Computed values

Compound	Symmetry	System	Functional	Remark	Result
conversion of MoF5* and H* to MoF4* and HF* on the mixed Mo–N termination of β-Mo2N(001)	-	-	RPBE//rev-vdW-DF2	the path's real top is probably higher; only an estimate, as no saddle converged	E_act vs. separately adsorbed reactants 1.55 eV
otherwise H-covered Si(111)	-	band of the Si-B stretch of BH2 bonded to Si (one mode per cell) at the reacting site after the step BH3(g) → BH2* + H* (at two neighbouring top atoms (bare Si and bare Si)), 1.2 nm² cell	r2SCAN+rVV10	the product may have lower forms	mean bond length ⟨r⟩ of the stretching bonds 1.975 Å; longitudinal Cartesian force constant between the bonded atoms 12.1 eV/Å²
gaseous MoO2(acac)	-	name: (acetylacetonato)dioxomolybdenum	G0W0@ωB97X-D3(BJ)//ωB97X-D3(BJ)	not checked against measurements	binding energy of occupied level 13, counted from the highest, with levels of like energy grouped 14.3 eV; binding energy of occupied level 14, counted from the highest, with levels of like energy grouped 14.3 eV; binding energy of occupied level 15, counted from the highest, with levels of like energy grouped 14.6 eV; binding energy of occupied level 16, counted from the highest, with levels of like energy grouped 15.1 eV; binding energy of occupied level 17, counted from the highest, with levels of like energy grouped 15.2 eV; binding energy of occupied level 18, counted from the highest, with levels of like energy grouped 15.6 eV
baddeleyite-type hafnium oxide	-	defect pair of niobium incorporated on the hafnium sublattice and a fluorine interstitial, charge -1, spin 1/2, about C1 symmetry, nucleus: O with 1 Nb at 2.04 Å, 2 Hf at 2.09 to 2.15 Å and 1 F at 2.26 Å, 2.04 Å from the atom with the most spin	PBEsol on HSE06 geometries	-	¹⁷O Fermi contact term 1.38 MHz; ¹⁷O anisotropic hfi parameter (A∥ − a)/2 -4.50 MHz; e²qQ/h for ¹⁷O 3.07 MHz; N↑ − N↓ in the atom's Voronoi cell 0.029 electrons
wurtzite GaN	P63mc	Be on Ga's site next to interstitial F, charge 0	DFT (r2SCAN)	such values missed their lab check	initial-state N 1s core-level binding energy shift relative to the pristine crystal for an atom 1.9 Å from the defect center -0.56 eV; ΔE_B(N 1s) relative to the perfect crystal (initial state, mean of 2 atoms 2.1 Å from the defect centre) -0.42 eV; initial-state N 1s core-level binding energy shift relative to the pristine crystal for an atom 2.2 Å from the defect center 2.17 eV; initial-state N 1s core-level binding energy shift relative to the pristine crystal for an atom 3.0 Å from the defect center 0.10 eV; initial-state N 1s core-level binding energy shift relative to the pristine crystal for an atom 3.4 Å from the defect center 0.12 eV
free-standing 2H-WS2 monolayer containing Al_W beside V_S	-	-	hybrid DFT (HSE06)	such values missed their lab check	charge-state transition level (+/0) referenced to the VBM 0.16 eV; charge-state transition level (+/0) under the CBM 2.20 eV; vacuum-aligned ε(+1/0) -5.95 eV; charge-state transition level (0/-) referenced to the VBM 1.18 eV; charge-state transition level (0/-) under the CBM 1.18 eV; vacuum-aligned ε(0/-1) -4.93 eV
hydroxylated m-ZrO2(001) with 7.5 bridging OH/nm²	-	band of the Zr-O stretch of O bonded to Mo and Zr (one mode per cell) at the reacting site after the step O-H* + MoO2Cl2 → O-MoO2Cl* + HCl, in-plane cell area of 1.1 nm²	DFT-PBEsol	such values missed their lab check in r2SCAN+rVV10; the product may have lower forms; less sure, as it couples to atoms that were held	harmonic vibrational wavenumber ν̃ 403 1/cm
the reaction CH3CH2OH* → CH3CHOH* + H* on Rh(111) precovered with 3.0 CH2CHCH2 per nm²	-	1.01 nm² cell	harmonic transition-state theory on r2SCAN+rVV10//rev-vdW-DF2	the same calculation in rev-vdW-DF2 missed its lab check on clean surfaces' barriers; any barrier to entering the layer is left out; the slab's lower magnetic state isn't used	log10(reaction probability per collision from the gas) at 300 °C, site blocking by the layer ignored -2.5
zinc-blende GaAs	F-43m	Ir on Ga's site, charge +1, 1 unpaired electron, no free-carrier scattering	r2SCAN + T-matrix and Boltzmann transport	this method missed its lab check on dopants that give free carriers; the defect's scattering is probably a little low; leaves out scattering by the defect's spin or reorientation; rough, as its electronic state depends on the k-points	threshold defect concentration (10% decrease in lattice thermal conductivity κ_lat, 300 K) 2e+18 cm^-3; threshold defect concentration (50% decrease in lattice thermal conductivity κ_lat, 300 K) 4.9e+19 cm^-3
beta-silicon nitride	P63/m, #176	defect pair of hafnium incorporated on the silicon sublattice and phosphorus incorporated on the silicon sublattice, charge -3, atom: N with 2 Si at 1.72 to 1.77 Å, 1 P at 1.83 Å and 1 Hf at 2.37 Å, 1.8 Å from the defect	DFT (r2SCAN)	-	N Bader charge q (ground state) -2.21 e; change in N Bader charge relative to the perfect crystal 0.10 e
conversion of surface-bound H2O to surface-bound OH and one H adatom on Ru(10-15) with acac preadsorbed at an areal density of 1.8 nm⁻²	-	1.69 nm² cell, acac: acetylacetonate	RPBE//rev-vdW-DF2	the clean surface's cell may differ in width	ΔΔE_TS (covered − clean, each vs. gas phase) 0.20 eV
AlN(10-10) with every surface Al capped by one NH2 and every surface N by one H	-	reaction N-H* + AlH3(NMe3) → N-AlH2(NMe3)* + H2 (first ligand exchange), in-plane supercell area of 0.93 nm²	HSE06-D3(BJ)//r2SCAN+rVV10	r2SCAN+rVV10 missed its lab check on barriers; a higher saddle may lie on the way; a lower path may exist	activation energy from the adsorbed state 1.10 eV; ΔE‡ relative to separated reactants -0.01 eV